Crystal; Symmetry; Functional; Result
rhombohedral Ge2 S3; No. 148; rev-vdW-DF2; volume 20.6 Å³ per atom
rhombohedral Co3 Ir1 Ta2; No. 166; MS-B86bl; "density of states within about 0.2 eV of the Fermi level 0.959 states/eV per atom; spin polarisation near the Fermi level 2.48 %; largest spin moment on one atom 1.178 μB"
cubic O1 Sc2 Y6; No. 225; DFT-PBEsol; volume 25.7 Å³ per atom
monoclinic Cl2 Pb1 S1 Sr1; No. 10; r2SCAN+rVV10; hole mass (harmonic mean over directions) 1.875 m_e